{"formula": "reaction CH3OH* → CH3* + OH* on Ru(0001) precovered with 5.9 CH3 per nm²", "case": "supercell area of 1.02 nm²", "xc": "harmonic transition-state theory on optB88-vdW//rev-vdW-DF2", "remark": "the same calculation in rev-vdW-DF2 missed its lab check on clean surfaces' barriers", "log10 of the forward rate constant in s⁻¹ (200 °C)": -0.7, "log10 of the forward rate constant in s⁻¹ (300 °C)": 1.9, "log10 of the forward rate constant in s⁻¹ (400 °C)": 3.7, "log10 of the backward rate constant in s⁻¹ (300 °C, per site at unit coverages)": -5.5, "log10 of the reaction probability per collision from the gas (300 °C, if the layer doesn't block it)": -9.5}
{"formula": "hydrogen transfer from adsorbed hfac to the Rh(100) surface to form CF₃C(O)CC(CF₃)O* + H*", "case": "hfac: hexafluoroacetylacetonate", "xc": "harmonic transition-state theory on RPBE//rev-vdW-DF2", "log10 of the forward rate constant in s⁻¹ (200 °C)": 7.6, "log10 of the forward rate constant in s⁻¹ (300 °C)": 8.6, "log10 of the forward rate constant in s⁻¹ (400 °C)": 9.3, "log10 of the backward rate constant in s⁻¹ (300 °C, per site at unit coverages)": 5.8}
{"formula": "step Ir(acac)3* → Ir(acac)2* + acac* on the (111) face of iridium precovered by 3.7 NH adsorbates per nm²", "case": "1.61 nm² cell, acac: acetylacetonate", "xc": "harmonic transition-state theory on optB88-vdW//rev-vdW-DF2", "remark": "the same calculation in rev-vdW-DF2 missed its lab check on clean surfaces' barriers; the layer has a lower arrangement that the search missed; the search may have missed a lower arrangement of the layer; may be too fast, as any rise to the separated fragments isn't counted", "log10 of the forward rate constant in s⁻¹ (200 °C)": -2.2, "log10 of the forward rate constant in s⁻¹ (300 °C)": 0.6, "log10 of the forward rate constant in s⁻¹ (400 °C)": 2.5}
{"formula": "reaction Mo(Cp)* → Mo* + (Cp)* on Mo(110)", "xc": "harmonic transition-state theory on rev-vdW-DF2", "remark": "this method missed its lab check on barriers; an adsorbate's ring lies on the surface, and has nearly left its metal", "log10 of the forward rate constant in s⁻¹ (200 °C)": 11.0, "log10 of the forward rate constant in s⁻¹ (300 °C)": 11.3, "log10 of the forward rate constant in s⁻¹ (400 °C)": 11.5}